Within DFT (LDA), triclinic C$_6$H$_{10}$INO$_2$ (space group P$\bar{1}$) (pressurized to 4 GPa) is found to have a hole mass (harmonic mean over directions) of 2.463 m_e.

1T-hafnium disulfide was studied in r2SCAN+D3(BJ), where its hole mass (harmonic mean over directions) equals 0.780 m_e.

Within DFT-r2SCAN, AgAlFBr3 (space group P1) (remark: doubtful) is found to have a hole mass (harmonic mean over directions) of 1.809 m_e.

paratellurite (tellurium dioxide) was studied in DFT-r2SCAN (remark: doubtful: two programs disagree under PBEsol), where its hole mass (harmonic mean over directions) equals 2.353 m_e.

monoclinic Al$_4$Ga$_2$P$_5$As (space group Cm) ((001) in-plane biaxial strain of +1%) was studied in mBJ, where its hole mass (harmonic mean over directions) equals 0.372 m_e.

Within LAK, As2SSe2 (space group R-3m) (+2.4% uniaxial strain along [11-20]) (remark: doubtful) is found to have a hole mass (harmonic mean over directions) of 0.386 m_e.

rhombohedral In$_2$S$_2$Se (space group R$\bar{3}$m) was studied in r2SCAN+D4, where its hole mass (harmonic mean over directions) equals 0.759 m_e.

Within BEEF-vdW, orthorhombic ordered Sr$_{0.25}$Ca$_{0.75}$S (space group Cmmm) is found to have a hole mass (harmonic mean over directions) of 0.551 m_e.

C10F22 (space group P-1) was studied in HSE06+D3(BJ) (remark: doubtful), where its hole mass (harmonic mean over directions) equals 6.409 m_e.

tetragonal In$_2$MgSiN$_4$ (space group I$\bar{4}$2m) ((001) plane strained biaxially by +2.4%, remaining dimensions unchanged) was studied in LAK, where its hole mass (harmonic mean over directions) equals 0.936 m_e.

Ca2BiSbO6 (space group R-3) was studied in DFT-r2SCAN (remark: doubtful), where its hole mass (harmonic mean over directions) equals 1.701 m_e.

Within DFT-PBEsol, SnSi5N8 (space group F-43m) is found to have a hole mass (harmonic mean over directions) of 0.868 m_e, a shear modulus (Hill average) of 184.1 GPa, a Young's modulus (Hill average) of 451.6 GPa, an elastic constant C11 of 425.1 GPa and an elastic constant C12 of 200.6 GPa.